Simulation summary

Compound  Symmetry  Functional  Result
AgS2Sc  R-3m  r2SCAN meta-GGA  ab-plane hole mass 0.57 m0; effective mass of holes in the c direction 0.55 m0
C13H13ClN2OS  P-1  r2SCAN+rVV10  O-site V_zz -17.5 ×10²¹ V/m²; EFG asymmetry parameter η at the O site 0.02; magnitude of the O quadrupole coupling constant 10.9 MHz; highest O NQR frequency 3.26 MHz; S-site V_zz 20.8 ×10²¹ V/m²; EFG asymmetry parameter η at the S site 0.59
CdInZr2  Cmmm  r2SCAN meta-GGA  Im ε_inter at ħω = 3 eV 14; Im ε_inter at ħω = 5 eV 9.5
Cu3HoO8Pb2Sr2  P21/c  r2SCAN shifted to the HSE06 gap  refractive index for 589 nm light polarised at an angle of 3° to the a-axis 2.44; refractive index along the b axis at 589 nm 2.69; refractive index at 589 nm nearly normal to the ab plane 2.69
PdCuAuIn  F-43m  r2SCAN meta-GGA  V/N 16 Å3/atom
Gd2N4U  Pbam  r2SCAN meta-GGA  Gd-site V_zz -11.7 ×10²¹ V/m²; EFG asymmetry parameter η at the Gd site 0.05; magnitude of the Gd quadrupole coupling constant 359 MHz; highest Gd NQR frequency 179 MHz
ClCsMn2O7V2  Pma2  r2SCAN+U  magnetization M 0.0 μB/atom
Au2BaGa2Mg  P-3m1  r2SCAN meta-GGA  real part of the relative permittivity at 633 nm -0.09; imaginary part of the dielectric function at 633 nm 15
BaPdSn6  P4/mmm  r2SCAN meta-GGA  electronic density of states at the Fermi level N(E_F) 0.54 per eV per atom
Ca2InPt4Sb3  P-4m2  r2SCAN meta-GGA  electronic density of states at the Fermi level N(E_F) 0.48 per eV per atom
Na2AgZnF8  P-1  r2SCAN meta-GGA  theoretical smallest valence-to-conduction band separation at the same k-point 0.92 eV
CuPd2Y3  P21/m  r2SCAN meta-GGA  electronic density of states at the Fermi level N(E_F) 0.71 per eV per atom
HfZrFeRh  F-43m  r2SCAN meta-GGA  per-atom electron population of the occupied Hf(5d) states 3.0; occupied Hf 5d band center relative to the Fermi level -2.60 eV; per-atom electron population of the occupied Zr(4d) states 3.0; occupied Zr 4d band center relative to the Fermi level -2.60 eV; per-atom electron population of the occupied Fe(3d) states 6.9; occupied Fe 3d band center relative to the Fermi level -1.70 eV
Cu4In7Y3  C2/m  r2SCAN meta-GGA  bare Drude plasma energy 3.45 eV; minimum unscreened plasma energy over polarizations 3.03 eV; ħω of the lowest plasmon 12.50 eV; localised surface plasmon Q factor (−ε_1/ε_2) for 633 nm light 0.26; solar absorptivity of the opaque material 39 %; VLT (10 nm film) 26 %
CuGaY  P63/mmc  r2SCAN meta-GGA  Im ε_inter at ħω = 0.5 eV 48; Im ε_inter at ħω = 0.75 eV 40; Im ε_inter at ħω = 1 eV 22; Im ε_inter at ħω = 1.25 eV 14; Im ε_inter at ħω = 1.5 eV 18; Im ε_inter at ħω = 2 eV 9.3
GdO4Pd2  I41/a  r2SCAN meta-GGA  Gd 5d partial density of states at the Fermi level per eV per Gd atom 0.042; Gd 4f partial density of states at the Fermi level per eV per Gd atom 0.029; Pd 4d partial density of states at the Fermi level per eV per Pd atom 0.79; O 2p partial density of states at the Fermi level per eV per O atom 0.35
LaO2SbY  I4mm  r2SCAN meta-GGA  G-modulus 31.5 GPa; E 82.6 GPa; Poisson ratio 0.31; crystal density 5.95 g/cm3; inverse volume compressibility 72.3 GPa; universal elastic anisotropy index 0.98
C38H24Co2N6O10  P-1  r2SCAN+rVV10  effective mass of electrons at an angle of 4° to [111] 3.0 m0; effective mass of electrons at an angle of 12° to [1−11] 12 m0; electron mass 20° off the a-axis 32 m0
Al3AuNiPdZr3  P-6  r2SCAN meta-GGA  C11 214 GPa; C12 91.8 GPa; C13 131 GPa; C33 176 GPa; C44 91.2 GPa
tetragonal GaMn2Ni  I-4m2  r2SCAN + SOC  spin part of the magnetisation 0.14 T
K2GeI2Cl2  I4/mmm  HSE06 hybrid DFT  theoretical smallest valence-to-conduction band separation at the same k-point 1.98 eV; theoretical energy gap including spin-orbit interaction 1.91 eV; theoretical SOC-corrected minimum direct gap 1.91 eV
In7SnSr2  P-4m2  r2SCAN meta-GGA  ΔH_f -0.4 eV atom⁻¹
EuLiS3Y  C2/m  r2SCAN meta-GGA  ΔH_f -2.2 eV atom⁻¹
Cs3K2NpO6  C2/m  r2SCAN shifted to the HSE06 gap  n_∞ 1.84; optical dielectric constant 3.40; n at 589 nm 1.89; Δn (long-wavelength limit) 0.030; birefringence (λ = 589 nm) 0.035; V_d 25
CsAlGeO4  Imm2  r2SCAN meta-GGA  per-atom electron population of the occupied Ge(4p) states 1.0; centre of gravity of the occupied Ge 4p states with respect to the top of the valence band -3.95 eV; per-atom electron population of the occupied O(2p) states 5.2; centre of gravity of the occupied O 2p states with respect to the top of the valence band -1.91 eV
C12H12FN5O3  P-1  r2SCAN+rVV10 shifted to the HSE06 gap  real part of the refractive index at 589 nm with the electric field 37° off the b axis 1.49; refractive index for 589 nm light polarised at an angle of 24° to the a-axis 1.93; real part of the refractive index at 589 nm with the electric field 55° off the b axis 2.03
YNi2Si3  I4/mmm  r2SCAN meta-GGA  mean Bader atomic volume of yttrium 14.0 Å3; mean Bader atomic volume of nickel 14.5 Å3; mean Bader atomic volume of silicon 15.7 Å3
Fe3MgO12Sr4  Im-3m  r2SCAN+U  Fe atomic magnetic moment μ(Fe) 3.07 Bohr magnetons
C6H10CuN2O6S  P-1  r2SCAN+rVV10  per-atom electron population of the occupied N(2p) states 3.9; centre of gravity of the occupied N 2p states with respect to the top of the valence band -5.73 eV; per-atom electron population of the occupied H(1s) states 0.7; centre of gravity of the occupied H 1s states with respect to the top of the valence band -6.59 eV; per-atom electron population of the occupied Cu(3d) states 9.3; centre of gravity of the occupied Cu 3d states with respect to the top of the valence band -2.13 eV
As2Co2CuO8  P-1  HSE06 hybrid DFT  magnitude of the largest Co magnetic moment within atomic spheres 2.59 Bohr magnetons; magnitude of the largest Cu magnetic moment within atomic spheres 0.75 Bohr magnetons
B2Cu3H3O15P3  Cc  r2SCAN meta-GGA  magnetization M 0.0 μB/atom
Bi3C2Sc9  P-3m1  r2SCAN meta-GGA  mean Bader charge on scandium atoms 1.23 e; mean Bader charge on carbon atoms -2.42 e; mean Bader charge on bismuth atoms -2.07 e